First-principles data

cubic AsGa, iron interstitial, charge +2, spin 2, about C3v symmetry, nucleus: Ga with 4 As at 2.44 to 2.51 Å, 5.12 Å from the atom with the most spin by HSE06 (remark: the isotropic part lacks core polarization) → ⁶⁹Ga A-tensor eigenvalue of least magnitude -8.70 MHz, ⁶⁹Ga A-tensor eigenvalue of intermediate magnitude -8.70 MHz, principal value of A(⁶⁹Ga) with the greatest magnitude -9.83 MHz
iridium silicide (IrSi) [No. 62], hafnium incorporated on the silicon sublattice by PBEsol on r²SCAN geometries (remark: not checked against measurements) → solution energy of Hf relative to bulk Hf and bulk Si 0.89 eV
HCHO adsorbed on Ru(0001) already carrying 11.8 O adatoms per square nanometre, supercell area of 1.02 nm² by rev-vdW-DF2 → net Bader charge of the adsorbate -0.40 e, change in work function due to adsorption -0.31 eV, upper end of the adsorbate's harmonic vibrational spectrum 3013 cm-1
bare Mo(110), surface Mo atom (bonded to 10 Mo, and to Ru of the adsorbate; 0.1 Å above the adsorbate-free surface's top heavy atom; one of 3 alike) beside intact adsorbed Ru(EtCp)2, coverage 0.89 per nm² by r²SCAN ΔSCF on r²SCAN+rVV10 geometries (remark: its lab check passed, but had no case like this; partly dissociated, with a bond stretched by over 18%) → Mo 3d5/2 binding energy (referenced to the Fermi level, calibrated to one measured line) 227.74 eV, binding energy offset of the molybdenum 3d5/2 photoemission peak from the substrate's own peak -0.15 eV, ΔBE_initial(Mo 3d5/2) vs. substrate peak -0.04 eV, Mo 3d5/2 XPS shift due to final-state effects, measured from the substrate's own peak -0.11 eV
acetic acid adsorbed on β-Si3N4(10-10) with 4.5 NH2 and 4.5 NH per nm², coverage 0.76 per nm², intact by r²SCAN+rVV10 → net Bader charge of the adsorbate -0.12 e, vacuum level shift upon adsorption 0.11 eV
Ni [No. 225], under [100] uniaxial tensile stress by PBEsol → volume strain εV in tension at ε = 1% 0.3 %, volume strain εV in tension at ε = 2.5% 0.8 %, volume strain εV in tension at ε = 5% 1.7 %, volume strain εV in tension at ε = 7.5% 2.7 %, volume strain εV in tension at ε = 10% 3.9 %, volume strain εV in tension at ε = 12.5% 5.1 %
amorphous Ga-Zn oxide (Ga:Zn = 2:1), O atom (bonded to 3 Ga; 2.75 Å from the defect) at an O vacancy holding one H (charge -1; as H on metal; the missing O was bonded to 3 Ga; nearest metals Ga at 1.7 Å, Ga at 1.8 Å, Ga at 2.2 Å, Zn at 2.9 Å and Ga at 3.1 Å) by r2SCAN (remark: not checked against measurements; a learned potential made the glass; metals trap two of the electrons; without the cell's charged background, about 0.2 eV higher per unit of positive charge; with the core hole its sign may differ) → initial-state oxygen 1s core-electron binding energy minus its mean value in the film without defects 0.29 eV, initial-state O 1s core-level shift (CLS) from the same atom's binding energy in the pristine structure -0.39 eV
bare (0001) surface of α-Al2O3, N atom (bonded to H and 2 C, and to Al of the surface) of intact adsorbed HNEt2, adsorbed at a surface density of 0.73 × 10¹⁴ per cm² by r²SCAN+rVV10 → internuclear distance of the nitrogen-hydrogen bond 1.02 Å, shortest N-C bond distance 1.49 Å, longest N–C bond length 1.50 Å, N–Al bond length to the surface 1.97 Å, height along the surface normal, measured from the adsorbate-free slab's topmost heavy atom 2.3 Å